Calculated properties

crystal  symmetry  theory  remark  result
Cu1 Ga2 Ti6  P-62m  PET-MAD-S 1.6 (machine-learned potential)  -  single-crystal elastic constant C44 66.04 GPa; VRH Poisson's ratio 0.284; polycrystalline P-wave velocity 5.809 km s⁻¹; speed of sound (shear waves, polycrystal) 3.192 km s⁻¹; Debye temperature Θ_D from the average sound velocity 419.3 K
Cu2 Rh1 Sc3  P-3m1  SevenNet-l3i5 (machine-learned potential)  -  single-crystal elastic constant C44 32.09 GPa; VRH Poisson's ratio 0.366; polycrystalline P-wave velocity 5.044 km s⁻¹; speed of sound (shear waves, polycrystal) 2.319 km s⁻¹; Debye temperature Θ_D from the average sound velocity 301.5 K
Ac1 As1 O1 Zn1  P4/nmm  MACE-MPA-0 (machine-learned potential)  -  single-crystal elastic constant C44 31.47 GPa; VRH Poisson's ratio 0.285; polycrystalline P-wave velocity 3.880 km s⁻¹; speed of sound (shear waves, polycrystal) 2.128 km s⁻¹; Debye temperature Θ_D from the average sound velocity 259.4 K
As1 B1 Si2  I-42d  DFT (PBEsol)  -  single-crystal elastic constant C44 102.3 GPa; VRH Poisson's ratio 0.201; empirical-model Hv 12.57 GPa; polycrystalline P-wave velocity 7.812 km s⁻¹; speed of sound (shear waves, polycrystal) 4.779 km s⁻¹; Debye temperature Θ_D from the average sound velocity 621.4 K
Fe1 Mo4 Nb5  P4/mmm  SevenNet-0 (machine-learned potential)  -  single-crystal elastic constant C44 28.58 GPa; VRH Poisson's ratio 0.429; polycrystalline P-wave velocity 5.409 km s⁻¹; speed of sound (shear waves, polycrystal) 1.905 km s⁻¹; Debye temperature Θ_D from the average sound velocity 253.4 K
Co1 Rh1 Sc1 Si2  I-4m2  PET-OMat-S (machine-learned potential)  -  single-crystal elastic constant C44 71.51 GPa; VRH Poisson's ratio 0.291; polycrystalline P-wave velocity 6.583 km s⁻¹; speed of sound (shear waves, polycrystal) 3.572 km s⁻¹; Debye temperature Θ_D from the average sound velocity 484.0 K
Co1 Fe1 Ni1 Pt1  R3m  EAM (force field)  doubtful: the cell is unstable against strain in DFT  single-crystal elastic constant C44 45.05 GPa; VRH Poisson's ratio 0.369; polycrystalline P-wave velocity 4.327 km s⁻¹; speed of sound (shear waves, polycrystal) 1.970 km s⁻¹; Debye temperature Θ_D from the average sound velocity 289.3 K
Au3 Rb1 Se2  P-3m1  SG4  -  single-crystal elastic constant C44 11.31 GPa; VRH Poisson's ratio 0.270; polycrystalline P-wave velocity 1.673 km s⁻¹; speed of sound (shear waves, polycrystal) 0.939 km s⁻¹; Debye temperature Θ_D from the average sound velocity 102.2 K
Co3 Fe1 Sc4  I4/mmm  PET-OMat-S (machine-learned potential)  -  single-crystal elastic constant C44 45.15 GPa; VRH Poisson's ratio 0.300; polycrystalline P-wave velocity 5.648 km s⁻¹; speed of sound (shear waves, polycrystal) 3.021 km s⁻¹; Debye temperature Θ_D from the average sound velocity 406.0 K
CoNiCu2  P3m1  EAM (force field)  -  single-crystal elastic constant C44 45.14 GPa; VRH Poisson's ratio 0.314
As3 Ga8 P1 Sb4  R-3m  MACE-MPA-0 (machine-learned potential)  -  single-crystal elastic constant C44 39.35 GPa; highest Γ-point phonon frequency of the simulation cell 175.5 cm⁻¹; E_mix (ref. Ga2PSb and Ga2AsSb, both C2/m) 2.877 meV/atom; VRH Poisson's ratio 0.301; polycrystalline P-wave velocity 3.669 km s⁻¹; speed of sound (shear waves, polycrystal) 1.958 km s⁻¹
Ag8 Sn1  I4/mmm  PET-OMat-S (machine-learned potential)  -  single-crystal elastic constant C44 31.26 GPa; VRH Poisson's ratio 0.394; polycrystalline P-wave velocity 3.310 km s⁻¹; speed of sound (shear waves, polycrystal) 1.387 km s⁻¹; Debye temperature Θ_D from the average sound velocity 176.6 K